DFT (r2SCAN) predicts that Se2Te2Y3 [C2/m] has a formation energy of -1.9 eV per atom.